WC predicts that a (110) slab of CoCuInBi intermetallic in Pmc2₁ (thickness t = 9.7 Å) has a WF of 3.99 eV.